DFT results

compound; system; theory; remark; activation energy for reaction out of the adsorbed state from the Arrhenius equation at 250 °C [eV]; log10 of the rate constant from the adsorbed state in s⁻¹ at 250 °C; log k_b (base 10, backward reaction, s⁻¹) at 250 °C; −k_B d ln k_des/d(1/T) of the gaseous product at 250 °C [eV]; base-10 logarithm of the product desorption rate constant in s⁻¹ at 250 °C; log10 of the reactive sticking coefficient at 250 °C
amorphous Al2O3 with 7.2 OH per nm², carrying the product of O-H* + Ru(acac)2(CO)2 → O-Ru(acac)(CO)2* + Hacac; reaction Ru(acac)(CO)2* + H2 → RuH(CO)2* + Hacac, 2.22 nm² supercell, gas pressure 10 Pa; transition-state theory on HSE06-D3(BJ)//r2SCAN+rVV10; "not checked against measurements; one patch of a glass that a learned potential made; the slab has a lower form"; 0.90; 4.1; 3.7; 0.90; 9.8; -5.6